[DFT-LDA] 3R-MoSe₂ (space group R3m, rhombohedral), ultrathin sheet, 3 layers (remark: doubtful): VBM depth below vacuum = 5.3 eV